hexagonal 4H-SiC with Al at a doping level of 10^20.2 cm⁻³ (growth conditions: 1600 °C, anion share 1) by VASP (PBEsol with hybrid band edges) → log₁₀ of the valence-band hole concentration in cm⁻³ 17.48, base-10 logarithm of the compensating charge per cubic centimeter 18.45, dopant supersaturation 0.443 eV